Simulation summary

When Ni2ZnGe (space group #225) is calculated with DFT-PBEsol, the electrical resistivity at 300 K is 17.6 μΩ·cm. When LaGaN2 (space group P212121) is calculated with DFT (r2SCAN), the ΔH_f is -0.98 eV/atom. We ran HSE06+D3 on TiO2-II and found that its magnetization M is 0.00 μ_B/atom. When the (100) surface plane of OF2 (space group #41) is calculated with r2SCAN+rVV10, the surface energy σ is 0.08 J/m^2. When Ca2Pt3O8 (space group #166) (temperature: 300) is calculated with DFT (r2SCAN), the r2SCAN-BTE phonon thermal conductivity at 300 K, maximised over all directions is 32.24 W/m·K, the average lattice thermal conductivity κ_L at 300 K without isotope scattering (Boltzmann transport equation, r2SCAN) is 27.13 W/m·K, the four-phonon contribution to the total scattering rate of heat-carrying phonons at 300 K (BTE, r2SCAN) is 2.8 %, the r2SCAN BTE mean free path Λ_50 at 50% thermal conductivity accumulation at 300 K is 117.1 nm, the lattice thermal conductivity along the a axis at 300 K from the Boltzmann transport equation with r2SCAN is 32.24 W/m·K and the lattice thermal conductivity along the b axis at 300 K (BTE, r2SCAN) is 32.24 W/m·K. When Mg4Pd3Cu (space group #229) is calculated with DFT (r2SCAN), the median-to-maximum ratio of the plasma frequencies along the three principal axes is 1, the flat-surface solar absorptance is 20 %, the daylight transmittance at a film thickness of 10 nm is 47 %, the LSPR quality factor −ε′/ε″ (λ = 633 nm) is 2.26, the R(633 nm) is 80 % and the variation of reflectance R with polarisation at 633 nm is 0 points. We ran r2SCAN's bands fitted to HSE06's (with spin-orbit coupling) on In4Ga3N7 (space group #144) (temperature: 600, bands: hse06, carriers: holes, doping: 19) and found that its E_g of the adopted band structure in HSE06 with spin-orbit interaction is 1.32 eV. When ordered Sn0.5Ge0.5O2 (space group #109) is calculated with DFT (r2SCAN), the ρ is 6.60 g/cm³, the energy above the convex hull of competing phases is 50 meV atom⁻¹ and the E_coh is 4.88 eV/atom. We ran r2SCAN+U on Mn2HF3 (space group #10) and found that its ΔH_f is -2.19 eV/atom. When MnGeO4 (space group Pmn21) is calculated with Boltzmann equation in r2SCAN (remark: without scattering by spins), the average κ_L at 300 K (BTE, r2SCAN) is 37.28 W/m·K. We ran DFT (r2SCAN) on chalcopyrite BeCN2 and found that its computed minimum direct band gap is 4.36 eV. We ran PBEsol, with independent particles on Sc5MgOs4 (space group #83) (gap: HSE06, wavelength: 365, period: 100, width: 30, height: 150) and found that its index of refraction of the film at 365 nm is 3.33 and its k (film, λ = 365 nm) is 3.02. We ran DFT (r2SCAN) on ordered ZnGe0.5Si0.5As2 (space group #82) and found that its magnetization M is 0.00 μ_B/atom. We ran r2SCAN+rVV10 on SnSeS (space group P-3m1) and found that its magnetization M is 0.00 μ_B/atom. When Li2Zr3Pt2AuIn3 (space group #119) is calculated with HSEsol, the ΔH_f is -0.84 eV/atom. We ran DFT (r2SCAN) on the (051) surface plane of Pt2Mo-type MoNi2 (space group #71) (NM calculation) and found that its surface energy σ is 2.92 J/m^2. When Li5V2Fe4C2F5 (space group #129) is calculated with DFT (r2SCAN), the largest atom-resolved magnetic moment is 2.81 μB and the absolute spin polarisation at the Fermi level is 38 %. When VPd3 (space group P63/mmc) is calculated with DFT (r2SCAN), the ρ is 10.58 g/cm³, the energy above the convex hull of competing phases is -14 meV atom⁻¹, the E_coh is 4.53 eV/atom and the electronic DOS g(E_F) is 0.72 per eV per atom. When monoclinic As2Se3 (space group #14) (carriers: electrons) is calculated with hybrid DFT (HSE06), the HSE06 conduction-band effective mass in the light-mass direction is 0.56 m_e, the HSE06 conduction-band effective mass in the heavy-mass direction is 1.51 m_e, the assured electron density-of-states effective mass (HSE06) is 2.87 m_e, the HSE06 Fermi surface complexity factor for electrons is 6.4, the assured electron complexity factor (HSE06) is 6.4 and the minimum vertical separation between the two lowest conduction bands near the CBM (HSE06) is 0.04 eV. When La3Rh6Sb5 (space group #59) is calculated with DFT (r2SCAN), the ΔH_f is -0.92 eV/atom. When TiHg2 (space group #164) is calculated with optB86b-vdW, the ΔH_f is 0.11 eV/atom. We ran Meep, on r2SCAN+rVV10 with the gap of HSE06 on Pb10Hf3Sn7O30 (space group #146) and found that its wire-grid polarizer extinction ratio at 193 nm is 55.0 dB and its wire-grid polarizer transmittance at 193 nm is 28 %. We ran r2SCAN+rVV10 on Cd2In6Sn2AsP9 (space group P2) and found that its Debye sound velocity is 2.84 km s⁻¹, its maximum sound velocity over all directions is 5.09 km s⁻¹, its min. single-crystal sound speed (all directions) is 2.04 km s⁻¹, its characteristic acoustic impedance of the polycrystalline material is 23.3 MRayl and its amorphous limit of the lattice thermal conductivity at 300 K from the Cahill model is 0.59 W/m·K. We ran hybrid DFT (HSE06) on Hf6Ga2O (space group #225) and found that its computed minimum direct band gap is 0.33 eV and its bandgap calculated with spin–orbit coupling (SOC) is 0.24 eV. When YNi2ScO7 (space group Imma) (temperature: 300) is calculated with r2SCAN+U, the κ_ph ∥ c (300 K, BTE, r2SCAN with Hubbard U) is 4.47 W/m·K. We ran r2SCAN+rVV10 on Cs2HgGeTe4 (space group #70) and found that its ρ is 5.39 g/cm³ and its E_coh is 2.71 eV/atom. When Ta2O3Cl3 (space group Amm2) is calculated with hybrid DFT (HSE06), the mean atomic volume is 27.8 Å3/atom. We ran strained cells' stresses (r2SCAN+rVV10) on rock-salt SrPo (temperature: 300, bands: hse06, carriers: electrons, doping: 19) and found that its AMSET input longitudinal modulus is 60 GPa. We ran DFT (r2SCAN) on Dy3Ga2Sn3 (space group #189) and found that its electrical resistivity of a square nanowire 8 nm wide at 300 K (r2SCAN) is 37.9 μΩ·cm. We ran DFT (r2SCAN) on Ca3Fe2O7 (space group #4) and found that its mean atomic volume is 11.3 Å3/atom. When Te4S (space group #5) is calculated with r2SCAN+rVV10, the ρ is 5.58 g/cm³, the energy above the convex hull of competing phases is 31 meV atom⁻¹ and the E_coh is 2.59 eV/atom. We ran MPB, on r2SCAN with the gap of HSE06 on Zn3BeSi4N8 (space group #4) and found that its shortest anomalous-dispersion wavelength λ_min of a waveguide is 514 nm.